{"formula": "O loss from adsorbed O3 to give O2* and O* on Rh(111) after preadsorption of 1.3 C5H5 per nm²", "case": "periodic surface cell of 1.57 square nanometres", "xc": "harmonic transition-state theory on RPBE//rev-vdW-DF2", "remark": "no saddle, as the path falls straight to the products; may be too fast, as any rise to the separated fragments isn't counted; a reactant or product has no intact minimum", "log10 of the backward rate constant in s⁻¹ (300 °C, per site at unit coverages)": -6.1}